Calculated properties

According to r2SCAN, a (10-10) film of Ti6Bi2P (about 12 Å thick (on the ordered crystal's own axes)) has a theoretical band gap of 0.00 eV. According to HSE06, the (112̄0) surface plane of FeIr₂ (P3̄m1) (5.3 Å slab) has a theoretical band gap of 0.00 eV. At the HSE06 level, CaGa2P2O7 (R32) shows a volume of 14.8 Å³/atom. At the PET-OMat-S (machine-learned potential) level, Ga4BAs4Sb (R3m) (remark: without LO-TO splitting) shows a top optical phonon of 597 cm-1.